Relaxed structures from a DFT study of N on O's site in amorphous Ga-Zn oxide (Ga:Zn = 5:1)

They can include metastable forms and reference structures, such as a clean host or a free molecule. Learned potentials proposed many of the starting structures, and made any amorphous part.

A periodic cell (Ga60NO101Zn12, net moment 1 μB), relaxed in r2SCAN:
174
Lattice="12.8936 0 0 0 12.8936 0 0 0 12.8936" pbc="T T T"
Ga 10.445 7.019 0.014
O 9.39 1.067 0.101
O 3.951 11.604 0.089
Ga 7.52 1.242 0.165
O 11.992 2.502 0.174
O 2.074 3.015 0.205
O 3.815 5.571 0.229
O 1.196 0.004 0.413
O 12.325 7.833 0.383
Ga 12.229 9.689 0.368
O 2.896 8.619 0.539
Ga 5.607 5.229 0.557
O 0.933 5.755 0.561
Zn 9.904 12.18 0.605
O 7.847 9.507 0.927
Ga 2.398 4.674 0.988
Zn 7.851 7.527 1.031
O 10.81 10.515 1.139
O 11.232 5.717 1.335
Ga 5.046 12.46 1.312
Zn 2.379 1.452 1.353
O 5.849 3.723 1.45
O 8.809 3.836 1.454
O 6.258 6.663 1.583
O 9.747 7.903 1.643
O 0.69 10.265 1.568
Ga 12.795 6.706 1.862
O 7.319 1.299 1.995
Ga 12.185 2.052 1.953
Ga 0.549 12.08 1.985
O 11.743 0.189 2.13
Ga 2.176 9.171 2.101
Ga 9.287 9.895 2.071
O 3.899 0.678 2.261
Ga 7.321 3.145 2.325
Ga 10.193 4.611 2.36
O 9.126 11.872 2.433
O 5.998 11.709 2.649
O 0.971 1.891 2.686
O 2.109 4.591 2.753
O 1.509 7.537 2.783
O 11.344 3.299 2.989
O 3.379 9.999 3.18
Ga 5.9 6.87 3.333
Ga 7.591 12.767 3.338
Ga 10.162 7.448 3.398
Zn 5.311 10.123 3.446
Ga 10.519 12.788 3.531
Ga 2.509 6.093 3.597
O 12 7.284 3.556
O 9.535 5.758 3.707
O 1.269 12.252 3.694
O 9.395 9.109 3.804
O 4.299 6.123 3.923
Ga 4.537 0.665 3.999
O 6.201 8.558 3.955
O 9.237 1.067 4.092
O 7.447 3.548 4.083
Ga 0.928 1.045 4.346
O 6.332 0.77 4.471
O 4.437 2.439 4.625
O 0.698 9.722 4.641
O 7.911 11.375 4.607
Ga 0.424 7.891 4.725
Zn 2.484 10.865 4.686
Zn 11.949 3.181 4.826
O 10.92 11.49 4.778
O 12.06 1.172 4.949
O 6.707 6.24 4.878
Zn 8.309 5.062 5.061
O 1.6 6.506 5.143
Ga 6.299 2.561 5.154
Ga 9.471 10.307 5.226
O 3.747 12.417 5.232
Ga 9.286 2.052 5.637
Ga 4.886 5.559 5.638
Ga 12.239 10.438 5.628
O 1.778 2 5.726
O 10.258 3.622 5.791
Ga 6.51 8.095 5.811
Ga 3.498 2.879 6.129
O 10.923 9.216 6.099
O 5.931 9.983 6.136
O 12.786 4.341 6.174
Ga 7.122 11.441 6.245
O 3.136 4.671 6.253
O 7.649 2.386 6.431
O 5.621 4.005 6.351
O 2.995 9.76 6.381
O 4.986 7.17 6.546
Ga 1.423 5.325 6.569
Zn 11.381 0.214 6.654
O 0.269 8.004 6.674
O 8.78 10.789 6.858
O 8.255 5.17 7.018
Ga 3.845 12.855 7.035
O 9.66 0.938 7.097
Ga 11.157 4.672 7.053
O 10.665 6.44 7.13
O 7.853 8.072 7.08
O 12.524 11.514 7.083
Ga 1.843 8.709 7.32
O 6.674 12.827 7.34
Ga 4.562 9.946 7.368
Ga 1.253 1.575 7.459
O 4.028 1.738 7.485
Ga 11.452 8.115 7.56
O 2.049 12.801 7.639
Ga 6.872 4.234 7.744
Ga 7.975 1.211 7.931
Ga 8.895 6.704 7.885
O 12.406 1.299 7.981
O 2.723 7.253 8.025
O 4.535 11.6 8.147
Ga 8.588 9.677 8.28
O 0.996 5.383 8.397
Ga 4.61 7.004 8.362
Ga 0.948 11.559 8.378
O 1.823 2.794 8.697
O 9.761 8.306 8.708
O 5.828 5.564 8.763
O 4.913 8.761 8.76
O 1.58 9.887 8.758
O 7.288 2.829 8.881
O 11.436 4.239 8.866
O 7.034 10.356 8.943
Ga 6.251 12.099 9.11
O 12.23 8.514 9.228
Ga 0.375 3.835 9.332
Zn 3.52 1.924 9.519
Ga 2.018 6.393 9.515
O 9.897 10.705 9.485
O 7.967 0.233 9.574
O 8.88 5.861 9.614
Ga 12.239 0.854 9.744
O 5.406 0.79 9.929
O 0.466 12.314 10.058
Ga 10.41 5.029 10.232
O 3.728 6.228 10.202
Ga 10.8 9.229 10.216
Ga 5.848 9.448 10.254
Ga 6.358 2.303 10.381
O 4.728 3.251 10.394
Ga 5.09 4.999 10.397
Ga 0.84 9.289 10.388
Ga 9.326 12.203 10.354
O 10.669 0.637 10.646
O 12.788 2.387 10.571
O 5.501 11.221 10.686
O 1.371 7.494 10.879
O 3.021 0.548 11.013
O 0.828 4.712 10.999
Zn 7.798 6.74 10.976
O 7.338 8.611 11.009
O 2.074 10.502 11.349
O 9.915 3.665 11.357
O 11.339 6.212 11.355
N 12.266 9.962 11.4
Ga 4.693 12.686 11.422
O 4.61 8.737 11.497
Ga 1.696 12.302 11.587
O 6.281 5.505 11.709
O 9.957 8.597 11.78
Ga 10.504 2.053 11.924
O 7.322 2.647 11.895
Ga 0.209 6.35 11.858
O 8.796 11.466 11.962
Ga 0.569 3.163 12.095
Zn 3.607 7.223 12.143
Ga 8.434 9.67 12.066
Ga 3.545 9.947 12.33
Zn 8.376 4.265 12.466
O 8.716 6.233 12.652
O 5.924 0.345 12.764

A periodic cell (Ga60NO101Zn12, net moment 1 μB), relaxed in HSE06:
174
Lattice="12.8936 0 0 0 12.8936 0 0 0 12.8936" pbc="T T T"
Ga 10.44 7.018 0.016
O 9.373 1.057 0.079
O 3.966 11.604 0.08
Ga 7.51 1.259 0.16
O 11.988 2.484 0.182
O 2.059 3.027 0.211
O 3.817 5.573 0.242
O 12.314 7.839 0.387
Ga 12.22 9.689 0.376
O 1.207 12.889 0.418
O 2.906 8.632 0.543
Ga 5.608 5.229 0.559
O 0.93 5.772 0.56
Zn 9.861 12.162 0.587
O 7.854 9.494 0.918
Ga 2.389 4.686 0.984
Zn 7.844 7.516 1.03
O 10.797 10.512 1.134
O 11.234 5.726 1.348
Ga 5.046 12.468 1.306
Zn 2.376 1.46 1.357
O 5.885 3.72 1.426
O 8.829 3.832 1.47
O 6.254 6.654 1.598
O 9.741 7.894 1.645
O 0.682 10.268 1.569
Ga 12.793 6.72 1.86
O 7.334 1.302 1.988
Ga 12.184 2.045 1.964
Ga 0.552 12.083 1.989
Ga 2.167 9.17 2.097
Ga 9.287 9.879 2.064
O 11.75 0.187 2.15
O 3.907 0.682 2.26
Ga 7.336 3.142 2.327
Ga 10.208 4.613 2.373
O 9.114 11.861 2.425
O 6.003 11.702 2.628
O 0.969 1.885 2.693
O 2.117 4.606 2.746
O 1.507 7.538 2.78
O 11.36 3.305 2.991
O 3.369 9.993 3.175
Ga 5.88 6.875 3.34
Ga 7.579 12.76 3.331
Ga 10.168 7.445 3.395
Zn 5.302 10.115 3.413
Ga 10.495 12.761 3.511
Ga 2.5 6.099 3.602
O 12.003 7.297 3.555
O 9.548 5.759 3.716
O 1.272 12.255 3.692
O 9.397 9.104 3.797
O 4.286 6.13 3.935
Ga 4.532 0.674 3.999
O 6.183 8.558 3.962
O 9.25 1.062 4.09
O 7.438 3.554 4.08
O 6.326 0.777 4.449
Ga 0.93 1.042 4.351
O 4.442 2.438 4.635
O 7.918 11.385 4.609
Ga 0.414 7.892 4.738
O 0.696 9.719 4.658
Zn 2.486 10.861 4.684
Zn 11.95 3.18 4.836
O 10.92 11.477 4.757
O 6.693 6.247 4.876
O 12.083 1.184 4.975
Ga 6.302 2.56 5.15
Zn 8.292 5.072 5.055
O 1.585 6.503 5.143
Ga 9.476 10.304 5.214
O 3.747 12.427 5.23
Ga 9.291 2.045 5.635
Ga 4.883 5.558 5.641
Ga 12.234 10.444 5.629
O 1.785 1.993 5.733
O 10.267 3.609 5.81
Ga 6.502 8.092 5.817
Ga 3.496 2.878 6.128
O 10.93 9.214 6.095
O 12.787 4.351 6.181
O 3.134 4.667 6.248
O 5.94 9.976 6.15
Ga 7.131 11.428 6.246
O 5.623 4.008 6.349
O 7.651 2.373 6.417
O 2.999 9.765 6.395
Ga 1.424 5.32 6.57
O 4.987 7.163 6.552
Zn 11.394 0.235 6.66
O 0.272 8.006 6.681
O 8.78 10.763 6.843
O 8.246 5.173 7.017
Ga 3.832 12.855 7.031
O 9.662 0.94 7.095
Ga 11.162 4.672 7.058
O 10.667 6.437 7.139
O 7.847 8.059 7.082
O 12.521 11.518 7.08
Ga 1.841 8.719 7.326
O 6.693 12.817 7.334
Ga 4.568 9.951 7.372
Ga 1.261 1.574 7.465
O 4.011 1.734 7.484
Ga 11.449 8.116 7.56
O 2.044 12.797 7.64
Ga 6.864 4.244 7.744
Ga 7.979 1.21 7.921
Ga 8.898 6.7 7.883
O 12.421 1.291 7.998
O 2.727 7.272 8.036
O 4.547 11.609 8.13
Ga 8.584 9.669 8.273
O 1.025 5.375 8.403
Ga 4.61 7.013 8.364
Ga 0.934 11.567 8.38
O 1.816 2.787 8.709
O 9.756 8.305 8.7
O 5.814 5.566 8.763
O 4.922 8.765 8.759
O 1.559 9.896 8.757
O 7.285 2.83 8.864
O 11.45 4.252 8.871
O 7.042 10.359 8.943
Ga 6.258 12.104 9.102
O 12.216 8.526 9.225
Ga 0.382 3.839 9.344
Zn 3.525 1.93 9.526
Ga 2.021 6.408 9.515
O 9.895 10.699 9.48
O 7.977 0.234 9.562
O 8.889 5.86 9.613
Ga 12.247 0.856 9.757
O 5.421 0.795 9.932
O 0.474 12.32 10.065
Ga 10.412 5.024 10.234
O 3.721 6.233 10.208
Ga 10.79 9.226 10.213
Ga 5.851 9.456 10.253
Ga 9.326 12.198 10.342
Ga 6.365 2.312 10.368
O 4.74 3.258 10.386
Ga 5.08 5.007 10.397
Ga 0.832 9.292 10.385
O 10.676 0.625 10.648
O 12.786 2.388 10.58
O 5.503 11.228 10.669
O 1.343 7.494 10.866
O 3.033 0.541 11.016
O 0.81 4.707 11.013
Zn 7.795 6.732 10.976
O 7.33 8.607 11.006
O 9.931 3.653 11.354
O 11.333 6.202 11.368
N 12.261 9.953 11.405
O 2.068 10.501 11.353
Ga 4.706 12.688 11.417
O 4.61 8.753 11.496
Ga 1.708 12.302 11.59
O 6.257 5.526 11.709
O 9.951 8.588 11.772
Ga 10.507 2.039 11.924
O 7.326 2.655 11.883
Ga 0.202 6.348 11.857
O 8.793 11.447 11.94
Ga 0.555 3.163 12.105
Ga 8.432 9.656 12.059
Zn 3.637 7.231 12.163
Ga 3.541 9.954 12.326
Zn 8.409 4.251 12.482
O 8.713 6.227 12.652
O 5.925 0.351 12.763

A periodic cell (Ga60NO101Zn12, charge -1), relaxed in r2SCAN:
174
Lattice="12.8936 0 0 0 12.8936 0 0 0 12.8936" pbc="T T T"
Ga 10.438 7.026 0.016
O 9.427 1.05 0.091
O 4.003 11.585 0.121
Ga 7.56 1.219 0.155
O 11.998 2.511 0.185
O 2.071 3.017 0.198
O 3.805 5.571 0.21
Ga 12.237 9.706 0.258
O 12.318 7.819 0.388
O 1.21 12.885 0.418
Ga 5.599 5.235 0.54
O 2.908 8.622 0.54
O 0.916 5.734 0.565
Zn 9.941 12.152 0.591
O 7.846 9.506 0.92
Ga 2.396 4.673 0.987
Zn 7.841 7.529 1.019
O 10.822 10.488 1.138
Zn 2.378 1.433 1.328
O 11.22 5.712 1.348
Ga 5.084 12.471 1.319
O 5.846 3.734 1.446
O 8.811 3.821 1.452
O 6.244 6.669 1.571
O 0.68 10.245 1.561
O 9.729 7.887 1.655
Ga 12.781 6.71 1.864
O 7.331 1.289 1.984
Ga 12.194 2.044 1.958
Ga 0.548 12.051 1.973
O 11.752 0.181 2.133
Ga 2.158 9.172 2.09
Ga 9.302 9.876 2.059
O 3.921 0.695 2.247
Ga 7.315 3.136 2.312
Ga 10.19 4.599 2.366
O 9.13 11.864 2.43
O 0.985 1.895 2.681
O 6.004 11.709 2.672
O 2.124 4.587 2.755
O 1.497 7.533 2.77
O 11.347 3.289 2.995
O 3.365 9.98 3.189
Ga 5.881 6.87 3.319
Ga 7.603 12.757 3.347
Ga 10.152 7.44 3.408
Zn 5.29 10.128 3.463
Ga 10.517 12.768 3.522
Ga 2.492 6.104 3.588
O 11.99 7.276 3.57
O 9.527 5.747 3.713
O 1.281 12.25 3.682
O 9.392 9.106 3.807
O 4.281 6.131 3.917
Ga 4.548 0.665 3.988
O 6.187 8.555 3.95
O 9.247 1.059 4.089
O 7.448 3.543 4.072
Ga 0.944 1.043 4.337
O 6.342 0.78 4.459
O 4.441 2.436 4.626
O 7.917 11.375 4.628
Ga 0.397 7.893 4.749
O 0.682 9.724 4.652
Zn 2.471 10.859 4.689
Zn 11.962 3.172 4.832
O 10.914 11.489 4.787
O 12.079 1.168 4.949
O 6.681 6.224 4.86
Ga 6.304 2.562 5.149
Zn 8.292 5.064 5.058
O 1.591 6.513 5.139
Ga 9.469 10.293 5.242
O 3.767 12.409 5.215
Ga 9.289 2.044 5.636
Ga 4.88 5.555 5.628
Ga 12.228 10.438 5.648
O 1.782 2.022 5.715
O 10.269 3.605 5.794
Ga 6.489 8.092 5.804
Ga 3.505 2.882 6.131
O 10.915 9.212 6.105
O 5.902 9.986 6.126
O 12.791 4.348 6.169
O 5.618 3.998 6.348
O 3.135 4.674 6.252
Ga 7.124 11.413 6.27
O 7.651 2.379 6.427
O 2.97 9.761 6.388
O 4.967 7.163 6.541
Zn 11.388 0.224 6.649
Ga 1.423 5.338 6.568
O 0.248 8 6.684
O 8.781 10.773 6.879
Ga 11.158 4.677 7.046
O 8.248 5.163 7.009
O 7.836 8.058 7.041
Ga 3.848 12.855 7.019
O 9.657 0.928 7.095
O 10.659 6.436 7.101
O 12.499 11.517 7.104
Ga 1.81 8.72 7.343
O 6.666 12.821 7.338
Ga 1.261 1.58 7.449
Ga 4.54 9.947 7.368
O 4.014 1.735 7.493
O 2.031 12.786 7.534
Ga 11.419 8.12 7.601
Ga 6.868 4.234 7.747
Ga 7.972 1.2 7.928
Ga 8.888 6.711 7.866
O 12.4 1.349 7.954
O 2.701 7.258 8.022
O 4.522 11.604 8.147
Ga 8.623 9.683 8.331
O 1.005 5.376 8.395
Ga 4.586 6.998 8.358
Ga 0.959 11.569 8.366
O 1.813 2.77 8.728
O 9.738 8.27 8.689
O 5.819 5.557 8.752
O 4.896 8.757 8.754
O 1.564 9.9 8.768
O 7.277 2.817 8.877
O 11.435 4.252 8.86
O 7.024 10.347 8.92
Ga 6.25 12.092 9.114
O 12.221 8.497 9.239
Ga 0.371 3.847 9.337
Ga 1.993 6.414 9.524
O 9.894 10.669 9.521
O 7.977 0.215 9.567
Zn 3.508 1.905 9.556
O 8.866 5.834 9.601
Ga 12.249 0.893 9.719
O 5.409 0.78 9.939
O 0.579 12.453 9.983
Ga 10.407 5.034 10.229
O 3.724 6.223 10.175
Ga 5.844 9.436 10.243
Ga 6.356 2.297 10.387
O 4.73 3.248 10.399
Ga 5.087 5 10.39
Ga 10.939 9.314 10.355
Ga 9.346 12.197 10.356
Ga 0.83 9.364 10.45
O 10.678 0.644 10.614
O 12.733 2.431 10.587
O 5.504 11.209 10.685
O 1.395 7.514 10.905
O 0.833 4.741 10.994
Zn 7.826 6.75 10.965
O 7.338 8.611 10.99
O 3.032 0.551 11.064
O 9.916 3.659 11.35
O 2.187 10.529 11.303
O 11.333 6.197 11.368
N 12.329 10.15 11.382
Ga 4.695 12.668 11.439
O 4.634 8.71 11.505
Ga 1.667 12.281 11.574
O 6.283 5.501 11.698
O 9.931 8.579 11.79
Ga 10.532 2.053 11.908
O 7.336 2.633 11.894
Ga 0.201 6.396 11.873
O 8.787 11.471 11.962
Ga 0.559 3.205 12.102
Zn 3.559 7.225 12.118
Ga 8.435 9.667 12.055
Ga 3.591 9.942 12.338
Zn 8.384 4.259 12.461
O 8.708 6.223 12.653
O 5.957 0.334 12.757

A periodic cell (Ga60NO101Zn12, charge -1), relaxed in HSE06:
174
Lattice="12.8936 0 0 0 12.8936 0 0 0 12.8936" pbc="T T T"
Ga 10.436 7.027 0.017
O 9.413 1.043 0.07
O 4.022 11.586 0.112
Ga 7.551 1.237 0.15
O 11.994 2.496 0.19
O 2.057 3.029 0.203
O 3.807 5.572 0.223
Ga 12.23 9.708 0.262
O 12.309 7.824 0.39
O 1.221 12.876 0.423
Ga 5.6 5.235 0.541
O 2.922 8.635 0.543
O 0.913 5.749 0.563
Zn 9.908 12.139 0.58
O 7.855 9.497 0.914
Ga 2.386 4.685 0.983
Zn 7.835 7.521 1.018
O 10.813 10.486 1.135
Zn 2.375 1.44 1.333
Ga 5.086 12.48 1.314
O 5.878 3.734 1.427
O 11.223 5.723 1.362
O 8.827 3.823 1.466
O 6.239 6.662 1.583
O 0.674 10.247 1.562
O 9.723 7.879 1.657
Ga 12.781 6.724 1.862
O 7.345 1.293 1.979
Ga 12.191 2.038 1.966
Ga 0.55 12.052 1.976
Ga 2.151 9.17 2.085
Ga 9.304 9.862 2.054
O 11.756 0.179 2.15
O 3.928 0.697 2.247
Ga 7.329 3.135 2.314
Ga 10.204 4.603 2.377
O 9.121 11.856 2.425
O 0.98 1.889 2.688
O 2.128 4.6 2.747
O 6.01 11.703 2.652
O 1.496 7.532 2.763
O 11.358 3.293 2.995
O 3.356 9.974 3.184
Ga 5.857 6.872 3.323
Ga 7.595 12.751 3.342
Ga 10.159 7.437 3.404
Zn 5.282 10.12 3.429
Ga 10.499 12.747 3.507
Ga 2.479 6.109 3.593
O 11.993 7.289 3.57
O 9.54 5.748 3.722
O 1.28 12.251 3.681
O 9.395 9.101 3.8
O 4.265 6.137 3.926
Ga 4.543 0.67 3.988
O 6.167 8.551 3.954
O 9.256 1.053 4.09
O 7.44 3.544 4.069
Ga 0.943 1.038 4.341
O 6.336 0.784 4.439
O 4.445 2.432 4.635
O 7.922 11.381 4.629
O 0.679 9.719 4.673
Zn 2.472 10.852 4.687
Zn 11.959 3.171 4.838
Ga 0.382 7.894 4.769
O 10.915 11.477 4.77
O 6.662 6.223 4.853
O 12.095 1.176 4.968
Zn 8.274 5.073 5.05
Ga 6.305 2.559 5.146
O 1.573 6.51 5.14
Ga 9.474 10.288 5.23
O 3.764 12.418 5.214
Ga 9.291 2.038 5.634
Ga 4.875 5.552 5.628
O 1.786 2.01 5.721
Ga 12.223 10.444 5.651
O 10.276 3.592 5.811
Ga 6.479 8.088 5.804
Ga 3.501 2.878 6.128
O 10.923 9.21 6.1
O 5.908 9.979 6.135
O 12.79 4.354 6.176
O 3.131 4.668 6.243
O 5.617 3.999 6.345
Ga 7.131 11.4 6.269
O 7.651 2.366 6.415
O 2.973 9.766 6.406
O 4.966 7.154 6.544
Ga 1.423 5.33 6.568
Zn 11.398 0.242 6.656
O 0.25 8.002 6.697
O 8.782 10.751 6.865
O 8.237 5.164 7.006
O 7.829 8.043 7.027
Ga 3.833 12.853 7.015
O 9.659 0.932 7.093
Ga 11.162 4.676 7.051
O 10.661 6.431 7.108
O 12.498 11.521 7.102
O 6.688 12.809 7.335
Ga 1.808 8.729 7.352
Ga 4.547 9.95 7.372
Ga 1.268 1.576 7.457
O 3.995 1.731 7.49
O 2.027 12.781 7.546
Ga 11.411 8.122 7.603
Ga 6.859 4.24 7.744
Ga 7.976 1.199 7.92
Ga 8.887 6.71 7.857
O 12.414 1.338 7.971
O 2.707 7.276 8.035
O 4.536 11.611 8.129
Ga 8.627 9.685 8.328
O 1.035 5.368 8.4
Ga 4.588 7.006 8.358
Ga 0.945 11.575 8.373
O 1.806 2.763 8.739
O 9.727 8.268 8.67
O 5.803 5.557 8.75
O 4.91 8.759 8.752
O 1.543 9.905 8.773
O 7.275 2.818 8.861
O 11.45 4.265 8.864
O 7.034 10.35 8.922
Ga 6.257 12.097 9.106
O 12.202 8.512 9.237
Ga 0.379 3.851 9.347
Ga 1.998 6.426 9.524
O 9.895 10.668 9.518
O 7.987 0.216 9.557
Zn 3.511 1.912 9.563
O 8.875 5.836 9.596
Ga 12.257 0.894 9.732
O 5.424 0.784 9.941
O 0.582 12.454 9.995
Ga 10.409 5.032 10.229
O 3.718 6.229 10.184
Ga 5.85 9.443 10.241
Ga 9.348 12.196 10.348
Ga 6.364 2.305 10.375
O 4.741 3.254 10.39
Ga 5.079 5.007 10.39
Ga 10.942 9.329 10.362
Ga 0.823 9.365 10.454
O 10.684 0.637 10.616
O 12.733 2.432 10.594
O 5.506 11.216 10.668
O 1.367 7.512 10.891
O 0.816 4.736 11.006
Zn 7.825 6.744 10.961
O 7.335 8.61 10.992
O 3.045 0.544 11.065
O 9.929 3.651 11.346
O 2.182 10.529 11.31
O 11.327 6.188 11.379
N 12.329 10.151 11.389
Ga 4.709 12.671 11.433
O 4.638 8.727 11.503
Ga 1.68 12.282 11.578
O 6.262 5.518 11.697
O 9.932 8.578 11.784
Ga 10.533 2.043 11.907
O 7.338 2.641 11.883
Ga 0.193 6.394 11.872
O 8.79 11.455 11.944
Ga 0.546 3.204 12.109
Zn 3.592 7.232 12.136
Ga 8.436 9.657 12.05
Ga 3.591 9.95 12.334
Zn 8.413 4.25 12.475
O 8.707 6.223 12.651
O 5.96 0.339 12.757
